Simulation summary

According to r2SCAN+D4, Ca2CdZnSe4 (Amm2) has an ε(0) of 8.1.
At the r²SCAN level, cubic Cd6HfO8 (Fm-3m) (remark: doubtful) shows an ε(0) of 15.5.
According to r2SCAN+D3(BJ)-ATM, monoclinic Sr2HfSnO6 (C2/m) (in the Sr2TiSnO6 lattice) has an ε(0) of 16.4.
At the r2SCAN+D3(BJ)-ATM level, Al2PSb (Pmc21) (remark: doubtful) shows an ε(0) of 10.8.
At the r²SCAN level, rhombohedral ordered Mg0.75Cd0.25S (R-3m) shows an ε(0) of 17.5.
According to GGA-PBEsol, tetragonal BiGaO2S (P4mm) has an ε(0) of 26.6.
According to GGA-PBEsol, Cd2SnSe2S2 (Fmm2) (remark: doubtful) has an ε(0) of 10.2.
According to r2SCAN+D4, trigonal K3ClBr2 (P-3m1) has an ε(0) of 4.7.
According to GGA-PBEsol, K2CdSnS4 (I-42m) (+1.5% biaxial strain in the (110) plane) has an ε(0) of 9.5.
According to GGA-PBEsol, monoclinic RaS2 (C2/c) has an ε(0) of 10.0.
At the GGA-PBEsol level, MgZn7O8 (P3m1) (+3% biaxial strain in the (0001) plane, other dimensions held) (remark: doubtful) shows an ε(0) of 10.9.
According to r²SCAN, Mg5S3SeTe (Imm2) has an ε(0) of 6.7.
According to r²SCAN, HfTiSi2S8 (I-4m2) (-0.75% uniaxial strain along [100]) has an ε(0) of 17.7.
At the GGA-PBEsol level, ZnCd3O8 (R-3) shows an ε(0) of 10.9.
According to GGA-PBEsol, orthorhombic CaMgS2 (Cmcm) has an ε(0) of 21.0.
At the GAM level, Rb4AuBr3 (Cmmm) shows an ε(0) of 5.3.
At the GGA-PBEsol level, triclinic LiC2HO2 (P-1) (uniaxial [100] strain of +1.5%) shows an ε(0) of 4.7.
According to r2SCAN+D4, antifluorite Mg2C (under biaxial strain of +3% in the (001) plane) has an ε(0) of 17.2.
At the GGA-PBEsol level, trigonal RaMgPH (P3m1) (under biaxial strain of -1% in the (0001) plane) shows an ε(0) of 14.8.
According to r²SCAN, tetragonal Cu2GaBTe4 (I-4) (uniaxial [100] strain of +1%) (remark: doubtful) has an ε(0) of 12.6.
According to r²SCAN, monoclinic InGaAl2N3As (Cm) (remark: doubtful) has an ε(0) of 12.2.
According to r²SCAN, rhombohedral Na3Sc2AlSb3H3 (R3) (remark: doubtful) has an ε(0) of 20.3.
At the r²SCAN level, monoclinic K2NaGaI4 (P2/m) shows an ε(0) of 11.4.
According to r2SCAN+D3(BJ), NaAgF2 (P21/m) (+2% uniaxial strain along [100], other dimensions held) has an ε(0) of 8.8.
At the GGA-PBEsol level, 33R-SiC (R3m) (under biaxial strain of +1.5% in the (0001) plane) shows an ε(0) of 10.8. Experimentally, unstrained SiC (phase not stated) has a static permittivity of 10 (at high frequency).
According to GGA-PBEsol, monoclinic AgAuGa2Se4 (P2/m) has an ε(0) of 6.9.
According to GGA-PBEsol, hexagonal BaMgOPo (P6_3mc) has an ε(0) of 11.7.
At the GGA-PBEsol level, Ti2SnGeO8 (Cmmm) shows an ε(0) of 108.1.
According to r²SCAN, orthorhombic Rb3Br2Cl (Cmcm) has an ε(0) of 5.0.
At the r²SCAN level, hexagonal RaPdO3 (P6_3mc) shows an ε(0) of 15.4.
At the r²SCAN level, orthorhombic MgCd2SeTe2 (Imm2) shows an ε(0) of 9.3.
According to r²SCAN, tetragonal Ga2Se2Te (I4_1md) has an ε(0) of 8.8.